When the Ir Σ7(123) GB with Cl substituted at its most crowded site is calculated with PET-MAD (a learned potential), the segregation energy per defect is -1.51 eV, the boundary energy is 0.55 J/m² and the excess volume is 0.937 Å. We ran r2SCAN (VASP, on a learned potential's structure, coarse mesh) on the Σ9(221) copper grain boundary containing an interstitial carbon impurity at position 3 and found that its segregation energy per defect is -0.32 eV. When the S-doped Ru (10-15) GB (interstitial site 1) is calculated with PET-MAD (a learned potential), the segregation energy per defect is -1.30 eV, the boundary energy is 1.04 J/m² and the excess volume is 0.469 Å. When Co Σ5(100) twist GB + F_i (site 3) + N_Co (loose site) + B_Co (tight site) is calculated with PET-OMATPES (a learned potential, grain ang: 15, relaxed ang: 10), the segregation energy per defect is -0.63 eV and the excess volume is 0.945 Å. When a (10-11) grain boundary in Ru with P in hole 1 is calculated with LDA (VASP, on a learned potential's structure, mesh ang: 32), the segregation energy per defect is -0.1 eV and the boundary energy is 0.53 J/m². When a Σ3(111) grain boundary in Mo with S for its roomy atom is calculated with r2SCAN (VASP, on a learned potential's structure, cutoff ev: 450, mesh ang: 32, semicore: True), the segregation energy per defect is -2.56 eV. We ran DFT (r2SCAN) on the C-doped Mo Σ5(210) GB (tight-site substitution) and found that its segregation energy per defect is -2.48 eV and its excess volume is 0.494 Å. We ran HSE06 (our DFT code, on a learned potential's structure, coarse mesh) on a Σ27(115) grain boundary in Cu with S for its roomy atom, in a 2-fold cell and found that its segregation energy per defect is -0.47 eV and its boundary energy is 0.48 J/m². When a Σ7(123) grain boundary in Mo with S in hole 1 and O for its tight atom, in a 2-fold cell is calculated with PET-MAD (a learned potential), the segregation energy per defect is -1.90 eV, the boundary energy is 0.1 J/m² and the excess volume is 0.659 Å. When a Σ5(310) GB in Mo with interstitial O at site 3 is calculated with PET-MAD (a learned potential, grain ang: 16, relaxed ang: 11), the segregation energy per defect is -2.41 eV, the boundary energy is -0.82 J/m² and the excess volume is 0.572 Å. When the P-doped Co Σ11(113) GB (tight substitutional site) is calculated with r2SCAN (VASP, grain ang: 14, mesh ang: 45, relaxed ang: 9), the segregation energy per defect is -0.2 eV. When a Σ19(331) grain boundary in Co with N in hole 1, in a 2-fold cell is calculated with r2SCAN (our DFT code, mesh ang: 32), the segregation energy per defect is -0.86 eV. We ran DFT (r2SCAN) on a Σ3(112) grain boundary in Ir with P in hole 1 and found that its segregation energy per defect is -1.54 eV, its boundary energy is -0.42 J/m², its excess volume is 0.786 Å and its specific resistance is 0.681 fΩ m². When a Σ3(111) grain boundary in Cu with O for its tight atom, in a 7-fold cell is calculated with HSE06 (our DFT code, on a learned potential's structure, coarse mesh), the segregation energy per defect is 0.13 eV and the boundary energy is 0.0600 J/m². When the Ir Σ17(223) GB with interstitial H (site 2) and C (site 3) and substitutional N (loose site) and P (tight site) is calculated with LDA (VASP, on a learned potential's structure, grain ang: 12, mesh ang: 21), the segregation energy per defect is -1.06 eV. We ran DFT (r2SCAN) on the second configuration of the Σ9(114) grain boundary in tungsten with chlorine substituted at the large-volume site and found that its segregation energy per defect is -2.54 eV and its excess volume is 0.808 Å. When a (10-11) grain boundary in Ru with C in hole 3, in a 2-fold cell is calculated with r2SCAN (VASP, on a learned potential's structure, cutoff ev: 450, mesh ang: 32, semicore: True), the segregation energy per defect is -0.35 eV and the boundary energy is 0.38 J/m². When the O-doped Ru (10-11) GB (interstitial site 3) is calculated with r2SCAN (our DFT code, on a learned potential's structure, cutoff ev: 650, mesh ang: 32), the segregation energy per defect is -0.49 eV. When a Σ5(210) GB in Ir with interstitial Si at site 1 is calculated with r2SCAN (our DFT code, on a learned potential's structure, mesh ang: 32, spin orbit: True), the segregation energy per defect is -1.40 eV. We ran r2SCAN (VASP, on a learned potential's structure, cutoff ev: 450, mesh ang: 32, semicore: True) on a Σ3(111) grain boundary in W with H in hole 1 and found that its segregation energy per defect is -1.13 eV and its boundary energy is 1.60 J/m². When a Σ3 (110) twist grain boundary in Cu with C substituted at the loose site and S at the tight site is calculated with PET-MAD (a learned potential), the segregation energy per defect is -0.45 eV and the excess volume is 0.978 Å.